Simulation summary

Calculations on rock salt manganese mononitride with DFT-r2SCAN yield a mean Bader charge on manganese atoms of 1.54 e and a mean Bader charge on nitrogen atoms of -1.54 e.
Calculations on monoclinic Co(NH$_{3}$)$_{2}$Cl$_{2}$ (C2/m, No. 12) with r2SCAN+U+rVV10 yield a mean Bader charge on cobalt atoms of 1.29 e, a mean Bader charge on nitrogen atoms of -1.18 e, a mean Bader charge on hydrogen atoms of 0.42 e and a mean Bader charge on chlorine atoms of -0.73 e.
Calculations on tetragonal CoPt$_{4}$ (I4/m, No. 87) with DFT-r2SCAN yield a mean Bader charge on cobalt atoms of 0.74 e and a mean Bader charge on platinum atoms of -0.18 e.
Calculations on tetragonal RbGa(NH$_{2}$)$_{4}$ (P4/n, No. 85) with r2SCAN+rVV10 yield a mean Bader charge on rubidium atoms of 0.86 e, a mean Bader charge on gallium atoms of 1.72 e, a mean Bader charge on nitrogen atoms of -1.38 e and a mean Bader charge on hydrogen atoms of 0.37 e.
Calculations on orthorhombic Cu$_{3}$P$_{4}$S$_{3}$I$_{3}$ (Pnma, No. 62) with r2SCAN+rVV10 yield a mean Bader charge on copper atoms of 0.38 e, a mean Bader charge on phosphorus atoms of 0.47 e, a mean Bader charge on sulfur atoms of -0.61 e and a mean Bader charge on iodine atoms of -0.40 e.
Calculations on trigonal RbCoTeO$_{6}$ (P312, No. 149) with r2SCAN+U yield a mean Bader charge on rubidium atoms of 0.92 e, a mean Bader charge on cobalt atoms of 1.78 e, a mean Bader charge on tellurium atoms of 3.38 e and a mean Bader charge on oxygen atoms of -1.01 e.
With DFT-r2SCAN, we obtain for monoclinic AgBiF$_{5}$ (C2/c, No. 15) a mean Bader charge on silver atoms of 1.27 e, a mean Bader charge on bismuth atoms of 2.31 e and a mean Bader charge on fluorine atoms of -0.72 e.
Calculations on tetragonal YRhSn$_{3}$ (I4mm, No. 107) with DFT-r2SCAN yield a mean Bader charge on yttrium atoms of 1.68 e, a mean Bader charge on rhodium atoms of -1.15 e and a mean Bader charge on tin atoms of -0.18 e.
Calculations on orthorhombic TiFe$_{2}$B$_{4}$ (Immm, No. 71) with DFT-r2SCAN yield a mean Bader charge on titanium atoms of 1.53 e, a mean Bader charge on iron atoms of 0.56 e and a mean Bader charge on boron atoms of -0.66 e.
Calculations on C8H6Br2CdN4 (Cmcm) with r2SCAN+rVV10 yield a mean Bader charge on cadmium atoms of 1.16 e, a mean Bader charge on carbon atoms of 0.27 e, a mean Bader charge on nitrogen atoms of -0.71 e, a mean Bader charge on hydrogen atoms of 0.12 e and a mean Bader charge on bromine atoms of -0.62 e.
With DFT-r2SCAN, we obtain for orthorhombic Dy$_{2}$SnS$_{5}$ (Pbam, No. 55) a mean Bader charge on dysprosium atoms of 1.97 e, a mean Bader charge on tin atoms of 1.71 e and a mean Bader charge on sulfur atoms of -1.13 e.
Calculations on CeFe2Br8 (C2/m) with r2SCAN+U+rVV10 yield a mean Bader charge on cerium atoms of 2.02 e, a mean Bader charge on iron atoms of 1.21 e and a mean Bader charge on bromine atoms of -0.55 e.
With DFT-r2SCAN, we obtain for monoclinic ScFe$_{2}$Pd$_{8}$ (C2/m, No. 12) a mean Bader charge on scandium atoms of 1.66 e, a mean Bader charge on iron atoms of 0.78 e and a mean Bader charge on palladium atoms of -0.40 e.
Calculations on triclinic C$_{16}$H$_{24}$CdN$_{8}$O$_{8}$ (P$\bar{1}$, No. 2) with r2SCAN+rVV10 yield a mean Bader charge on cadmium atoms of 1.34 e, a mean Bader charge on carbon atoms of 0.70 e, a mean Bader charge on oxygen atoms of -1.27 e, a mean Bader charge on nitrogen atoms of -1.32 e and a mean Bader charge on hydrogen atoms of 0.34 e.
Calculations on Sc4ZrP5 (Immm) with DFT-r2SCAN yield a mean Bader charge on scandium atoms of 1.70 e, a mean Bader charge on zirconium atoms of 1.85 e and a mean Bader charge on phosphorus atoms of -1.73 e.
Calculations on tetragonal LaMg$_{12}$ (I4/mmm, No. 139) with DFT-r2SCAN yield a mean Bader charge on lanthanum atoms of 1.12 e and a mean Bader charge on magnesium atoms of 0.57 e.